TaCo2Ag [Fm-3m], (110) surface, 8.5 Å film
functional: DFT-PBE
workfunction: 4.65 eV

Al2GaSb3 [P3m1], (11-20) surface plane, 4.4 Å film
functional: DFT-PBE
valence band maximum below the vacuum level: 5.02 eV

Cd3ZnSe4 [P-43m], neutral selenium-site vacancy (V_Se), 32-atom cell, from the pure elements
functional: revPBE
remark: doubtful: it includes the strain energy of another functional's geometry
defect formation energy: 1.89 eV

wurtzite AlN [P63mc], (11-20) surface, 7.8 Å film
functional: DFT-HSE06
calculated direct gap Eg,dir: 3.892 eV
experimental value: bulk AlN (wurtzite, P63mc): band gap = 6.1 eV (0 K)